DFT results

lithium cobalt manganese nitride (Li6CoMnN4) (I222), -0.75% isotropic strain within the (001) plane by WC (remark: doubtful) → density of electronic states g(E) within roughly 0.4 eV on either side of the Fermi level 0.402 states/eV per atom, E_strain 1.011 meV per atom, ⟨σ∥⟩ (tension positive) -2.542 GPa
Ba3Au2 (R-3), +2% biaxial strain in the (0001) plane, other dimensions held by r2SCAN+SOC → density of electronic states g(E) within roughly 0.4 eV on either side of the Fermi level 0.834 states/eV per atom
W3NbS4Te4 (Pm) by r2SCAN meta-GGA → density of electronic states g(E) within roughly 0.4 eV on either side of the Fermi level 0.322 states/eV per atom
Co4Ge7Si (C2) by r2SCAN meta-GGA → density of electronic states g(E) within roughly 0.4 eV on either side of the Fermi level 0.381 states/eV per atom